{"compound": "InAl4N3As2", "space_group": "I-4m2", "method": "LDA", "θ_D^el [K]": 414.0}
{"compound": "SrCaPt2Ge2Si4", "space_group": "Amm2", "method": "WC", "cell volume per atom [Å^3/atom]": 19}
{"compound": "tetragonal KLiAgVTe4", "space_group": "I-4", "method": "r2SCANh", "calculated band gap [eV]": 0.6}
{"compound": "Nb3CO2", "space_group": "Amm2", "method": "HSE", "cell volume per atom [Å^3/atom]": 12}
{"compound": "trigonal CdZn5S4Se2", "space_group": "P3m1", "system": "at 2 GPa", "method": "DD-RSH-CAM", "calculated band gap [eV]": 3.2}
{"compound": "rhombohedral Mg4HgS2Se3", "space_group": "R3m", "method": "HSE", "calculated smallest valence-to-conduction band gap at the same k-point [eV]": 1.700}
{"compound": "tetragonal KZn2AlS4", "space_group": "I-42m", "method": "optB88-vdW", "remark": "doubtful: it includes the strain energy of another functional's geometry", "formation energy per atom [eV per atom]": -1.1}
{"compound": "rhombohedral B5Al2P4As3", "space_group": "R3m", "method": "r²SCAN", "formation energy per atom [eV per atom]": -0.2}
{"compound": "orthorhombic PbSi3CGe3", "space_group": "Amm2", "method": "PET-OMAD-S (machine-learned potential)", "G_H [GPa]": 20.57, "VRH-averaged elastic modulus E [GPa]": 56.50, "ν (Hill average)": 0.373, "isotropic aggregate V_P [km s⁻¹]": 4.216, "aggregate shear-wave velocity V_S [km s⁻¹]": 1.895, "θ_D^el [K]": 238.9}
{"compound": "tetragonal NiCuAl2", "space_group": "P4/mmm", "method": "EAM (force field)", "min. optical phonon freq. at Γ (imag. as negative) [cm-1]": -40.92}
{"compound": "tetragonal Sc8Zr2MgZn", "space_group": "I4/mmm", "method": "MACE-MPA-0 (machine-learned potential)", "formation energy per atom [eV per atom]": 0.0}
{"compound": "monoclinic Zr4Te3Se5", "space_group": "Cm", "method": "OFR2", "remark": "doubtful: it includes the strain energy of another functional's geometry", "formation energy per atom [eV per atom]": -1.3}
{"compound": "Cd3In2O6", "space_group": "R3m", "method": "SevenNet-l3i5 (machine-learned potential)", "min. optical phonon freq. at Γ (imag. as negative) [cm-1]": 32.87}
{"compound": "rhombohedral InAl7As5P3", "space_group": "R3m", "method": "PBE0+SOC", "calculated smallest valence-to-conduction band gap at the same k-point [eV]": 2.603}
{"compound": "trigonal LaCaCu2Ga2", "space_group": "P-3m1", "method": "r²SCAN", "cell volume per atom [Å^3/atom]": 22}
{"compound": "monoclinic SrPbNb2O8", "space_group": "C2/m", "method": "LDA", "remark": "doubtful", "harmonic mean of the directional hole effective masses [m_e]": 2.674}
{"compound": "tetragonal La2CoIrGe2", "space_group": "P-4m2", "method": "PBEsol+SOC", "net spin moment [μ_B/atom]": 0.1}
{"compound": "orthorhombic Au2HgGeS2Te2", "space_group": "Fmm2", "method": "HSE", "calculated band gap [eV]": 0.3}
{"compound": "NaAuGeSe2", "space_group": "P2/c", "method": "r²SCAN", "calculated smallest valence-to-conduction band gap at the same k-point [eV]": 1.801}
{"compound": "triclinic NiTeSe4", "space_group": "P-1", "method": "r2SCAN+rVV10", "D(E) averaged from about 0.2 eV below to about 0.2 eV above E_F [states/eV per atom]": 0.521, "G_H [GPa]": 13.12, "VRH-averaged elastic modulus E [GPa]": 35.50, "ν (Hill average)": 0.353}
{"compound": "tetragonal Ir3In2Al", "space_group": "P4/mmm", "system": "+3.6% biaxial strain in the (001) plane, other dimensions held", "method": "GGA-PBEsol", "calculated band gap [eV]": 0.0}
{"compound": "triclinic Ca4TiN4", "space_group": "P-1", "method": "HSE", "calculated band gap [eV]": 2.5}
{"compound": "cubic CsRb2P", "space_group": "Fm-3m", "method": "GGA-PBEsol", "average electron effective mass [m_e]": 0.16}
{"compound": "cubic tetranickel nitride", "space_group": "Pm-3m", "system": "+2.4% biaxial strain in the (001) plane, other dimensions held", "method": "HSE", "remark": "doubtful: the cells may be in different spin or electronic states, so their differences needn't come from the stated change", "net spin moment [μ_B/atom]": 0.5}
{"compound": "rhombohedral SrCaS2", "space_group": "R-3m", "method": "PET-OMAD-S (machine-learned potential)", "remark": "without LO-TO splitting", "highest Γ-point phonon frequency [cm-1]": 254}
{"compound": "orthorhombic Ba2AgMg", "space_group": "Amm2", "method": "HSE", "D(E) averaged from about 0.2 eV below to about 0.2 eV above E_F [states/eV per atom]": 0.688, "average band velocity magnitude at E_F [10⁵ m/s]": 3.982, "G_H [GPa]": 6.96, "VRH-averaged elastic modulus E [GPa]": 18.15, "ν (Hill average)": 0.305, "isotropic aggregate V_P [km s⁻¹]": 2.476}
{"compound": "cubic MoCr2Al", "space_group": "Fm-3m", "method": "PET-OMat-S (machine-learned potential)", "min. optical phonon freq. at Γ (imag. as negative) [cm-1]": 203.8}
{"compound": "Al5P3As2", "space_group": "Imm2", "method": "GGA-PBEsol", "harmonic mean of the directional hole effective masses [m_e]": 0.329, "G_H [GPa]": 43.25, "VRH-averaged elastic modulus E [GPa]": 110.1, "ν (Hill average)": 0.273, "Vickers hardness H_V from an empirical formula [GPa]": 6.530}
{"compound": "Al2Ga2GeO8", "space_group": "C2/m", "method": "AK13", "average electron effective mass [m_e]": 0.42}
{"compound": "hexagonal MoTaC2", "space_group": "P63/mmc", "system": "on the lattice of MoVC2", "method": "GGA-PBEsol", "bulk resistivity at room temperature [micro-ohm cm]": 21}
{"compound": "tetragonal TaMnRu2", "space_group": "P4/mmm", "method": "GGA-PBEsol", "cell length a [Å]": 4.247, "c [Å]": 3.164, "mass per unit volume [g/cm³]": 12.74, "average distance from each atom to its closest neighbor [Å]": 2.648, "average distance between Mn and its 8 nearest neighbours [Å]": 2.648}
{"compound": "Hf2GeN4", "space_group": "I-42d", "system": "-2.4% uniaxial strain along [001]", "method": "r²SCAN", "min. optical phonon freq. at Γ (imag. as negative) [cm-1]": 82.56, "mean clamped-ion dielectric constant": 6.933, "zero-frequency electronic refractive index (directional average)": 2.633, "birefringence (n_e − n_o)": 0.075}